Computed values

TcNb3(110) in Fm-3m, #225 by the study of adsorption in HSE06 (starting from r2SCAN's structures) => DFT-HSE06 adsorption energy of atomic oxygen -2.184 eV
NiW2B2(112) in Immm, #71 by the study of adsorption in HSE06 (starting from r2SCAN's structures) => DFT-HSE06 adsorption energy of atomic oxygen -1.224 eV
Hg3Rh2Sc3(11-21) in P-62m, #189 by the study of adsorption in HSE06 (starting from r2SCAN's structures) (remark: on one of two sides that nearly tie) => DFT-HSE06 adsorption energy of atomic oxygen -1.67 eV
BiYS3(001) in P21/m, #11 by the study of adsorption in HSE06 (starting from r2SCAN+rVV10's structures) => DFT-HSE06 adsorption energy of atomic oxygen 1.57 eV, DFT-HSE06 adsorption energy of atomic sulfur 1.11 eV, oxygen adsorption energy minus sulfur adsorption energy with the HSE06 hybrid functional 0.47 eV
GaNb5Sb2(101) in I4/mcm, #140 by the study of adsorption in HSE06 (starting from r2SCAN's structures) => DFT-HSE06 adsorption energy of atomic oxygen -2.267 eV
ordered Ge0.75Si0.25Te(210) in Pmn21, #31 by the study of adsorption in HSE06 (starting from r2SCAN+rVV10's structures) => DFT-HSE06 adsorption energy of atomic oxygen -0.41 eV, DFT-HSE06 adsorption energy of atomic sulfur -0.42 eV, oxygen adsorption energy minus sulfur adsorption energy with the HSE06 hybrid functional 0.01 eV
Nb2NiSi2 in C2/m, (31-1) surface by the study of adsorption in HSE06 (starting from r2SCAN's structures) => DFT-HSE06 adsorption energy of atomic oxygen -2.575 eV
cubic TiC(100) by the study of adsorption in HSE06 (starting from r2SCAN's structures) => DFT-HSE06 adsorption energy of atomic oxygen 0.283 eV